Q: What does r2SCAN with hybrid band edges give for a-GeO2 on top of 4H-SiC (remark: a learned potential made the glass; this method failed a lab check: barrier for electrons)?
A: The electron injection barrier is 0.0540 eV.

Task: estimate the r2SCAN+rVV10 with HSE06 band edges result for Fdd2 Ag2O3(010) on F-43m CdSe(110).
Answer: E_v(film) - E_v(substrate) -1.03 eV and E_c(film) - E_c(substrate) -0.719 eV

Task: estimate the r2SCAN+rVV10 result for F-43m LiAlGe(110) on Pm-3m LaAlO3(110).
Answer: work of separation 1.54 J/m^2, shortest distance across the interface 1.80 angstrom and potential step due to the interface dipole 0.362 eV

Q: What does r2SCAN+rVV10 with HSE06 band edges give for Pnma LaRhO3(001) on R-3m Ba3V2O8(01-12)?
A: The E_v(film) - E_v(substrate) is 2.24 eV and the E_c(film) - E_c(substrate) is -0.956 eV.

Q: What does r2SCAN+rVV10 give for R-3c GaF3(10-14) on R-3m LaSb5O12(10-14)?
A: The work of separation is 0.888 J/m^2, the shortest distance across the interface is 1.81 angstrom and the potential step due to the interface dipole is 2.05 eV.

Q: What does r2SCAN+rVV10 give for monoclinic NaH3Se2O6 [P21/c]?
A: The formation energy per atom is -1.1 eV atom⁻¹.
Experiment gives it a formation enthalpy of -1316.6 kJ/mol (single crystal, 298.15 K, solution/reaction calorimetry).

Q: What does r2SCAN with HSE06 band edges give for Ca in contact with GaP(110) (remark: this method failed a lab check: a barrier's change between two contacts on one III–V crystal; this method failed a lab check: a barrier's change between two nitrides or other such compounds on Si or Ge)?
A: The n-type Schottky barrier height is 1.01 eV and the p-type Schottky barrier height is 1.22 eV.

Q: What does r2SCAN+rVV10 with HSE06 band edges give for Si(100) with a Ba2ZrS4(001) overlayer?
A: The E_v(film) - E_v(substrate) is -1.60 eV and the E_c(film) - E_c(substrate) is -1.35 eV.

Q: What does r2SCAN give for monoclinic LaTc2Ge2 [C2/m]?
A: The magnetic moment is 0.0 Bohr magnetons per atom.

Task: estimate the r2SCAN+rVV10 with HSE06 band edges result for NiBr2(0001) with a CrBr3(0001) overlayer.
Answer: E_v(film) - E_v(substrate) -0.281 eV and E_c(film) - E_c(substrate) -0.561 eV

Task: estimate the r2SCAN+rVV10 result for Cu2SiSe3(010) on a Ge(110) substrate.
Answer: work of separation 1.69 J/m^2, shortest distance across the interface 2.31 angstrom and potential step due to the interface dipole 0.229 eV

Task: estimate the r2SCAN+rVV10 result for KO(110) on a NaCl(100) substrate.
Answer: work of separation 0.331 J/m^2, shortest distance across the interface 2.29 angstrom and potential step due to the interface dipole -1.21 eV

Task: estimate the r2SCAN+rVV10 result for Au(100) on a TaVO5(100) substrate (remark: this method failed a lab check: work of separation).
Answer: work of separation 0.264 J/m^2

Q: What does r2SCAN+rVV10 give for chalcopyrite CdSiAs2?
A: The mean atomic volume is 24 A^3/atom.

Q: What does r2SCAN+rVV10 give for the 2D heterostructure WSe2/BiOBr?
A: The interface binding energy is 13.8 meV/Å², the interfacial distance is 3.53 angstrom and the interface dipole barrier is 0.0392 eV.

Task: estimate the r2SCAN+rVV10 result for Fdd2 Ba3P4(110) on P63mc ZnO(0001)B, fit 3.
Answer: work of separation 1.58 J/m^2 and shortest distance across the interface 2.19 angstrom

Task: estimate the r2SCAN+rVV10 with HSE06 band edges result for OsSb2(010) with a BeS(110) overlayer, coincidence cell 2.
Answer: E_v(film) - E_v(substrate) -1.98 eV and E_c(film) - E_c(substrate) 1.22 eV

Q: What does r2SCAN+rVV10 give for tetragonal GeO2(110) on an YBO3(100) substrate?
A: The work of separation is 1.37 J/m^2, the shortest distance across the interface is 1.90 angstrom and the potential step due to the interface dipole is 2.61 eV.

Task: estimate the HSE06 with spin–orbit coupling result for the junction between InxGa1−xP (x = 0.75) and InxGa1−xAs (x = 0.25) on a (001) In0.75Ga0.25P substrate.
Answer: E_c(second layer) - E_c(first layer) -0.240 eV, E_v(first layer) - E_v(second layer) -0.469 eV, calculated band gap of the first layer 1.57 eV and calculated band gap of the second layer 0.859 eV

Q: What does r2SCAN+rVV10 give for IrGe(011) on a KAgO(110) substrate?
A: The shortest distance across the interface is 1.84 angstrom and the potential step due to the interface dipole is 3.22 eV.

Q: What does r2SCAN+rVV10 with HSE06 band edges give for KLuS2(0001) with an YOF(0001) overlayer?
A: The E_v(film) - E_v(substrate) is -4.60 eV and the E_c(film) - E_c(substrate) is -1.22 eV.

Q: What does r2SCAN+rVV10 give for CsCuO(100) on a rhombohedral Al2O3(01-12) substrate?
A: The work of separation is 0.914 J/m^2, the shortest distance across the interface is 1.96 angstrom and the potential step due to the interface dipole is -2.87 eV.

Task: estimate the r2SCAN+rVV10 with HSE06 band edges result for LaOCl(001) with an AlInP2(001) [zincblende (100)] overlayer.
Answer: E_v(film) - E_v(substrate) 2.48 eV and E_c(film) - E_c(substrate) -0.931 eV

Q: What does r2SCAN+rVV10 give for monoclinic Sc2ZrTe4 [C2/m]?
A: The magnetic moment is 0.0 Bohr magnetons per atom.